First-principles data

PBE+D3(BJ) predicts that trigonal SnVTe4 (P3m1, No. 156) (AFM, alternating (0001) planes) has a net moment of 0.0 μB per atom.